Calculated properties

Within BEEF-vdW, PdAuNiCr (Pmmm, no. 47) is found to have an electronic density of states near the Fermi level (within about 0.4 eV) of 1.142 states/eV per atom, a spin polarization ratio near the Fermi energy of 70.57 %, a largest single-site spin moment (m_max) of 3.352 μB and a ΔH_mix relative to CrAu2Pd (P4/mmm) and CrNi2Pd (P4/mmm) of 44.01 meV per atom.
ordered ZnSe0.25Te0.75 (R-3m, no. 166) was studied in SevenNet-0 (machine-learned potential), where its lowest zone-center optical phonon frequency (negative if imaginary) equals -60.70 cm^-1.
Cu3InPd2 (P4/mmm, no. 123) was studied in DFT-r2SCAN, where its electronic density of states near the Fermi level (within about 0.2 eV) equals 0.297 states/eV per atom, its Drude ħω_p (rms average over x, y and z) equals 6.127 eV, its basal-plane Drude plasma energy ħω_p equals 6.457 eV, its ħω_p,c equals 5.407 eV, its product of resistivity and electron mean free path, averaged over directions equals 11.30 10⁻¹⁶ Ω m² and its ρλ figure of merit for basal-plane transport equals 10.26 10⁻¹⁶ Ω m².
Pt2Si (I4/mmm) (+1.8% shear strain between [110] and [001]) was studied in DFT-HSE06 (remark: without LO-TO splitting), where its highest optical phonon frequency at Γ equals 340 cm^-1.
Hg6CdTe7 (R3m, no. 160) was studied in DFT-r2SCAN, where its volumetric mass density equals 7.385 g/cc, its average nearest-neighbor distance equals 2.844 angstrom, its a-axis lattice constant equals 4.650 angstrom, its c-axis length equals 79.58 angstrom and its average nearest-neighbor distance at the 4-coordinate Cd site equals 2.841 angstrom.
Ba2Zn2SiAl (P-6m2, no. 187) was studied in DFT-r2SCAN, where its volumetric mass density equals 4.482 g/cc, its average nearest-neighbor distance equals 2.864 angstrom, its a-axis lattice constant equals 4.399 angstrom, its c-axis length equals 10.18 angstrom and its average nearest-neighbor distance at the 3-coordinate Al site equals 2.540 angstrom.
CsCl-type CsI (Pm-3m, no. 221) (at 2 GPa) was studied in r2SCAN0, where its theoretical minimum vertical band gap equals 6.024 eV. In the lab, CsI (Pm-3m) at ambient pressure shows a band gap of 6.37 eV.
Within r2SCAN-L, IrTi5 (Cmmm, no. 65) is found to have a formation energy of -0.36 eV/atom.
LiNa5Cl3Br3 (P1, no. 1) was studied in PET-OMAD-S (machine-learned potential), where its arithmetic mean of the Voigt and Reuss shear moduli equals 2.73 GPa, its E_VRH equals 7.77 GPa, its maximum phonon frequency at Γ (simulation cell) equals 319.2 cm^-1, its ΔH_mix relative to Li2ClBr (P-4m2) and Na2ClBr (P-4m2) equals 2.899 meV per atom, its Voigt-Reuss-Hill Poisson ratio ν_VRH equals 0.422 and its polycrystalline longitudinal sound velocity equals 3.077 km s⁻¹.
Within DFT-r2SCAN, CuSn2 (Fm-3m) (remark: without LO-TO splitting) is found to have a highest optical phonon frequency at Γ of 128 cm^-1.
zinc-blende AlN was studied in HSE03, where its theoretical band-gap energy equals 4.32 eV. As measured, it has a band gap of 5.34 eV (zinc blende, indirect).
Within BLYP, IrCuIn2 (Pmmm) is found to have a theoretical band-gap energy of 0.00 eV.
Within HISS, ordered Hg0.5Cd0.5Se0.5Te0.25S0.25 (P1, no. 1) is found to have a cell volume per atom of 29.2 Å^3/atom.
Within DFT-PBEsol, Zr3N4 (R-3m, no. 166) (-0.8% biaxial strain parallel to (0001)) is found to have a theoretical minimum vertical band gap of 1.075 eV. In the lab, unstrained Zr3N4 (cubic (c-Zr3N4), I-43d) shows a band gap of 1.6 eV.
Within DFT-HSE06, WNb (Cmmm, no. 65) (at 2.5 GPa) is found to have an electronic density of states near the Fermi level (within about 0.2 eV) of 0.601 states/eV per atom and an average Fermi velocity of 7.751 10⁵ m/s.
Ru3ZnSi2 (P4/mmm) was studied in r2SCAN+SOC, where its electronic density of states near the Fermi level (within about 0.4 eV) equals 0.528 states/eV per atom.
FePt2Ni (P4/mmm) (+0.5% biaxial strain in the (001) plane) was studied in DFT-HSE06, where its cell volume per atom equals 13.8 Å^3/atom.
Within HSE12s, Fe3Al (Fm-3m) (+2% biaxial strain in the (001) plane) (remark: doubtful: the cells may be in different spin or electronic states, so their differences needn't come from the stated change) is found to have a lowest zone-center optical phonon frequency (negative if imaginary) of 200.1 cm^-1.
Within rVV10, ordered Sb2STe1.5Se0.5 (Pm, no. 6) is found to have an arithmetic mean of the Voigt and Reuss shear moduli of 20.08 GPa, an E_VRH of 50.50 GPa, a maximum phonon frequency at Γ (simulation cell) of 191.1 cm^-1, a ΔH_mix relative to Sb2STe2 (R-3m) and Sb2SSe2 (R-3m) of 2.323 meV per atom and a Voigt-Reuss-Hill Poisson ratio ν_VRH of 0.258.
Within DFT-PBEsol, NbTl2FrSe2S2 (Fmm2, no. 42) is found to have a formation energy of -0.77 eV/atom.
Cu2SiS3 (Cmc21, no. 36) was studied in PBEsol+D3, where its formation energy equals -0.57 eV/atom.
Within PET-MAD-S 1.6 (machine-learned potential), CdInLa2 (P4/mmm, no. 123) (remark: without LO-TO splitting) is found to have a highest optical phonon frequency at Γ of 107 cm^-1.
Within B1WC, AgSc5S8 (F-43m, no. 216) is found to have a theoretical minimum vertical band gap of 2.431 eV.
Y2O (Fddd) was studied in MACE-MPA-0 (machine-learned potential), where its maximum phonon frequency at Γ (simulation cell) equals 294.5 cm^-1.